Calculated properties

* Sn2Si3CGe4 in Imm2, No. 44, biaxial ε∥ = -1%, (001) plane: SCAN calculated electronic band gap 0.00 eV
* NiSi in Pm-3m, No. 221, keeping the NiGa lattice: PBE+SOC net magnetization 0.00 μB per atom
* GeSiO4 in Cmmm, No. 65, keeping the SnSiO4 lattice: PBE0 calculated minimum vertical band gap 3.297 eV
* ZrTaGe2 in Pmmm, No. 47: PET-MAD-S 1.6 (machine-learned potential) wavenumber of the lowest-lying optical phonon at the Brillouin zone centre (negative if imaginary) -78.38 cm^-1
* willemite-II Si3N4, pressure: 6 GPa: DFT-PBEsol static εr 9.5 [experimental value: Si3N4 (phase not stated) at ambient pressure: static permittivity = 7 (298 K)]
* MoRu in P-6m2, No. 187, pressure: 7.5 GPa: DFT-PBEsol electronic DOS in a window of about ±0.2 eV centered on the Fermi energy 0.869 states/eV per atom, mean carrier speed at the Fermi energy 5.253 10⁵ m/s
* Mn2Sn2Ge in Cmce, No. 64: DFT-PBE net magnetization 1.05 μB per atom
* Ba3Si6N2O12 in P-3, +1% uniaxial strain along [1-100]: DFT-r2SCAN average volume per atom 13.9 Å3/atom